[r2SCAN+rVV10] OsAl2(001) [I4/mmm] on top of HfO2(001) [P42/nmc]: work of separation = 2.06 J/m², shortest distance across = 1.82 Å, interface dipole = -0.767 eV
[r2SCAN+rVV10 with HSE06 band edges] MgI2/In2Se3-oct van der Waals heterostructure (remark: this method failed a lab check: barrier for holes): hole barrier from the lower sheet into the upper = -0.126 eV
[r2SCAN+rVV10 with HSE06 band edges] ScGe2(021) [Cmcm]/InGaZnO4(11-20) [R3m] (remark: this method failed a lab check: a barrier's change between two metals on one substrate): electron barrier = 0.00716 eV, hole barrier = 2.98 eV
[r2SCAN+rVV10] Fm-3m Ag(111) on Pm-3n Mo3Ga(110), fit 3: work of separation = 2.96 J/m², shortest distance across = 2.63 Å, contact potential = 0.655 eV
[r2SCAN+rVV10] Na(110) [Im-3m] on top of Bi2Ru2O7(110) [Fd-3m]: work of separation = 1.75 J/m², shortest distance across = 2.23 Å, contact potential = -1.60 eV
[HSE06+SOC] junction between In0.1875Al0.25Ga0.5625N and AlxGa1−xN (x = 0.3125), (0001) orientation, at the in-plane lattice constant of GaN: electron barrier from the first layer into the second = 0.589 eV, calculated first layer's gap = 3.03 eV, calculated second layer's gap = 3.80 eV
[r2SCAN+rVV10] BaZrO3(110) [Pm-3m] on top of CsGeI3(11-20) [R3m]: work of separation = 0.375 J/m², shortest distance across = 3.07 Å, interface dipole = -0.0431 eV
[r2SCAN+rVV10] CoSn2(100) [I4/mcm] on top of Ru(10-10) [P63/mmc], lattice match 3: work of separation = 2.89 J/m², shortest distance across = 2.57 Å, contact potential = -0.459 eV